DFT results

Compound; Symmetry; System; experiment; Theory; Remark; Computed E_g [eV]
GaNiZr4; P4/mcc, No. 124; at a pressure of 12 GPa; -; HSE06 hybrid DFT; -; 0.00
Ge3Mo2Si3Ti; C2, No. 5; -; -; HSE06 hybrid DFT; -; 0.00
Co2Ge2U; I4/mmm, No. 139; +2.4% (001) biaxial strain; unstrained Co2Ge2U (LT, ThCr2Si2 type, I4/mmm): band gap 0 eV (a metal, no gap); HSE06 hybrid DFT; -; 0.00
As2Rb2SSc2; I4/mmm, No. 139; -; -; OFR2; -; 0.00
Au2CdLaZn2; P-3m1, No. 164; -; -; HISS; -; 0.00
Fe3Ir13; Amm2, No. 38; -; -; HSE06 hybrid DFT; -; 0.00
FeGa4Sc2Sn2; I4/mmm, No. 139; +1.5% (001) biaxial strain; -; HSE06 hybrid DFT; -; 0.00
AlCsSe2; Immm, No. 71; at a pressure of 8 GPa; -; TPSS; -; 2.32
BrI2; C2, No. 5; [100] axis strained uniaxially by -0.5%; -; HSE06+D3; doubtful: it relaxed to a cell whose proportions differ from the given one's by over 8%; 2.26
FeNi4Rh; Amm2, No. 38; +2% biaxial strain parallel to (001), zero out-of-plane strain; -; PBEsol+DMFT; -; 0.00
AsGa5N2P2; Imm2, No. 44; [010] axis strained uniaxially by +1%; -; evGW@r²SCAN; -; 1.61
tin(II) chloride; P6_3mc, No. 186; -; SnCl2 (Pnma): band gap 3.9 eV; DFT-LDA; -; 2.12